Calculated properties

[r²SCAN+rVV10] titanium tantalum sulfide TiTa₃S₆ [P6₃22] (remark: the magnetic order is undecided): largest local moment = 0.79 Bohr magnetons, magnetization = 0.07 T, absolute spin polarisation at the Fermi level = 82 %, energy gain of the FM state over the most stable alternative spin configuration = 0.0 meV per magnetic atom
[r²SCAN] iron cobalt antimonide Fe₄CoSb₄ [I4/m]: largest local moment = 2.74 Bohr magnetons, magnetization = 0.81 T, absolute spin polarisation at the Fermi level = 6 %, energy gain of the FM state over the most stable alternative spin configuration = 16.7 meV per magnetic atom
[r²SCAN] SrRuO4 [P-6]: largest local moment = 0.80 Bohr magnetons, magnetization = 0.00 T, energy gain of the FM state over the most stable alternative spin configuration = -93 meV per magnetic atom
[r²SCAN] hexagonal NiS: largest local moment = 1.22 Bohr magnetons, magnetization = 0.00 T, energy gain of the FM state over the most stable alternative spin configuration = -277 meV per magnetic atom; vs experimental value: ordered moment 1.66 μB (NiAs type, for Ni, 4.2 K, neutron diffraction)
[r²SCAN+U] Y7Cu15ZnTaO32 [P1] (remark: the magnetic order is undecided): largest local moment = 0.64 Bohr magnetons, magnetization = 0.02 T, energy gain of the FM state over the most stable alternative spin configuration = -1 meV per magnetic atom
[r²SCAN] Sc2Co3Si5 [C2/c] (remark: the magnetic order is undecided): largest local moment = 0.49 Bohr magnetons, magnetization = 0.00 T, absolute spin polarisation at the Fermi level = 0.00 %, energy gain of the FM state over the most stable alternative spin configuration = -3 meV per magnetic atom
[r²SCAN] scandium iron phosphide ScFeP [Pnma]: largest local moment = 2.44 Bohr magnetons, magnetization = 0.54 T, absolute spin polarisation at the Fermi level = 69 %, energy gain of the FM state over the most stable alternative spin configuration = 48 meV per magnetic atom
[r²SCAN] Zr₈Sn₁₅TcO₄₇F [P1] (remark: the magnetic order is undecided): largest local moment = 1.18 Bohr magnetons, magnetization = 0.03 T, energy gain of the FM state over the most stable alternative spin configuration = 0.0 meV per magnetic atom